DFT results

Calculations on In2Ti4BN (space group P-3m1) with r²SCAN yield a perceptual lightness L* of 77, a color coordinate a* of 0.00, a b* value of 2 and a CIELAB chroma of 2.

With r²SCAN, we obtain for Au4Mg5 (space group P6_3/mcm) a perceptual lightness L* of 93, a color coordinate a* of 0.00, a b* value of 1 and a CIELAB chroma of 1.

With r²SCAN, we obtain for Ba2MgAl3Sn4 (space group P-4m2) a perceptual lightness L* of 79, a color coordinate a* of -2, a b* value of -3 and a CIELAB chroma of 3.

With r²SCAN, we obtain for La2YSnC (space group P4/mmm) a perceptual lightness L* of 71, a color coordinate a* of 1, a b* value of -2 and a CIELAB chroma of 3.

Calculations on LiLa2Al3 (space group R-3m) with r²SCAN yield a perceptual lightness L* of 84, a color coordinate a* of -3, a b* value of 1 and a CIELAB chroma of 3.

Calculations on Y2Ni4ZnSi3 (space group P-4m2) with r²SCAN yield a perceptual lightness L* of 77, a color coordinate a* of -3, a b* value of 13 and a CIELAB chroma of 13.

Calculations on IrNiMgSc (space group F-43m) with r²SCAN yield a perceptual lightness L* of 77, a color coordinate a* of 6, a b* value of 14 and a CIELAB chroma of 15.

With r²SCAN, we obtain for CuIrZr2 (space group P2_1/m) a perceptual lightness L* of 76, a color coordinate a* of 1, a b* value of 3 and a CIELAB chroma of 3.

Calculations on In2PdPr (space group I4mm) with r²SCAN yield a perceptual lightness L* of 79, a color coordinate a* of -1, a b* value of 2 and a CIELAB chroma of 2.

Calculations on Sr3Pt4Al4 (space group Cmcm) with r²SCAN yield a perceptual lightness L* of 83, a color coordinate a* of -6, a b* value of 11 and a CIELAB chroma of 13.

With r²SCAN, we obtain for Zr5SiBi3 (space group P63/mcm) a perceptual lightness L* of 77, a color coordinate a* of 1, a b* value of 5 and a CIELAB chroma of 5.

With r²SCAN, we obtain for Ba2Mg6ZnGa (space group R-3m) a perceptual lightness L* of 85, a color coordinate a* of -1, a b* value of 2 and a CIELAB chroma of 2.